Simulation summary

We ran r²SCAN on Ti4InC2Te in P-6m2, No. 187 and found that its theoretical E_gap with SO coupling is 0.00 eV.
When Cs4RbK3Cl8 in R-3m, No. 166 is calculated with HSE06, the theoretical E_gap with SO coupling is 6.26 eV.
When Rb4PdSbCl12 in P4/mmm is calculated with r2SCAN+rVV10, the theoretical E_gap with SO coupling is 0.00 eV.
When Sc4RuRh2Sn in R-3m is calculated with r²SCAN, the theoretical E_gap with SO coupling is 0.00 eV.
We ran r²SCAN on HfCuSi2 in P4/nmm, No. 129 and found that its theoretical E_gap with SO coupling is 0.00 eV.
When Mn2Pd4GaSn in R-3m, No. 166 is calculated with r²SCAN, the theoretical E_gap with SO coupling is 0.00 eV.
When Ba3Au2Si4 in C2/m, No. 12 is calculated with r²SCAN, the theoretical E_gap with SO coupling is 0.00 eV.
We ran r²SCAN on WFeNi2 in I-4m2, No. 119 and found that its theoretical E_gap with SO coupling is 0.00 eV.
When Ca2AlSn in P21/m, No. 11 is calculated with r²SCAN, the theoretical E_gap with SO coupling is 0.00 eV.
We ran HSE06 on Rb4CaCd3Cl12 in Im-3m and found that its theoretical E_gap with SO coupling is 4.17 eV.
We ran r²SCAN on Hf4CO in I41md and found that its theoretical E_gap with SO coupling is 0.00 eV.
When Ba2Sr3CaMg2Si4O16 in Pm is calculated with HSE06, the theoretical E_gap with SO coupling is 6.66 eV.
We ran r²SCAN on CaLaAuSn in F-43m, No. 216 and found that its theoretical E_gap with SO coupling is 0.00 eV.
We ran r²SCAN on MgIrGe in P-62m and found that its theoretical E_gap with SO coupling is 0.00 eV.
When RaAl2Sn2 in I4/mmm, No. 139 is calculated with r²SCAN, the theoretical E_gap with SO coupling is 0.00 eV.
When ZrAuZn2 in F-43m, No. 216 is calculated with r²SCAN, the theoretical E_gap with SO coupling is 0.00 eV.